DFT results

monoclinic Mg5ZnO6 (space group C2/m, monoclinic) by DFT (r2SCAN) -> Fröhlich coupling constant α for electrons 1.70, Eb (electron polaron) 144 meV, e⁻ polaron eff. mass 0.49 m_e, hole Fröhlich coupling constant 3.71, polaron binding energy for holes 325 meV, polaronic hole mass 4.5 m_e